Calculated properties

When a two-dimensional structure of Hf3ZrSe8 (+0.75% biaxial strain in its plane) is calculated with PBE0@PBE, the calculated bandgap energy is 2.2 eV.

When La2BiAlO6 (P4/mmm) is calculated with r2SCAN+rVV10, the average DOS within approximately ±0.2 eV of the Fermi level is 0.099 states/eV per atom.

We ran PET-OMAD-S (machine-learned potential) on PtPdGeSi (Pm) (+1% biaxial strain in the (010) plane) and found that its V/N is 15 Å^3/atom.

We ran DFT-PBEsol on Cs3BrI2 (I4/mmm) (-1.5% biaxial strain in the (001) plane) (remark: without LO-TO splitting) and found that its top zone-centre optical mode is 79 cm⁻¹.

We ran GFN1-xTB (tight binding) on Si8Ge7C (F-43m) and found that its V/N is 21 Å^3/atom.

When Sr3ZrTi2O9 (P4/mmm) is calculated with DFT-PBEsol, the V/N is 13 Å^3/atom.

We ran PBE+D3(BJ) on BiVS4 (P-6m2) (-2.4% uniaxial strain along [1-100]) and found that its average Poisson strain is 1.100 %.

We ran DFT-PBEsol on Mn3Pt (Pm-3m) (remark: not the ground state) and found that its bulk modulus B is 293 GPa.

We ran DFT-PBEsol on InGaN2 (Cm) (+1.8% shear strain between [100] and [010]) and found that its m_h* (harmonic average over directions) is 0.174 m0, its strain energy is 0.903 meV per atom and its tangential stress is 1.209 GPa.

When GaAlSb2 (P-4m2) is calculated with DFT-PBEsol, the V/N is 29 Å^3/atom.

We ran DFT-PBE on GeSi4 (R-3m) (-0.75% uniaxial strain along [1-100]) and found that its strain energy is 0.548 meV per atom and its uniaxial stress σ (positive in tension) is -1.124 GPa.

When Ti10Ge5Si (Amm2) is calculated with PET-OMAD-S (machine-learned potential), the G_VRH is 71.34 GPa, the Hill-averaged Young's modulus is 180.9 GPa, the Poisson's ratio from the Hill-averaged bulk and shear moduli is 0.268, the longitudinal acoustic velocity (polycrystalline average) is 6.228 km/s, the polycrystalline transverse sound velocity is 3.506 km/s and the elastic-constant Debye temperature T_D is 465.2 K.